crystal	symmetry	functional	result
(021)-oriented AlB12La4Mn3Si4 surface	#21	r²SCAN	surface energy 1.34 J/m²
Ba2CoO4	#14	r2SCAN+U	density 5.56 g/cm³; energy above competing phases -19 meV/atom
Cu3FeO9Rh2Sc2	#187	r2SCAN+U	gain of a spin spiral over the lowest collinear order 17.4 meV per magnetic atom; twist of the spin spiral 750 ° per nm; period of the spin spiral 5 Å; angle from collinear of the spiral's nearest spins that turn 60 °
O3SrV	#194	r²SCAN	largest atomic moment 0.79 μB; magnetisation 0.19 T; size of the spin polarisation at Fermi level 98 %; lead of parallel spins over the best other order 35 meV per magnetic atom